Simulation summary

crystal	case	method	remark	binding energy to a neighboring Pd vacancy (positive = attractive) [eV]
substitutional Ta on the Pd site in amorphous Pd80Si20	mean across local environments, one per site	RPBE on r2SCAN geometries	not checked against measurements; a learned potential made the glass; some hops differ from the host atom's; sites were chosen for an easy hop of the host's atom	-0.21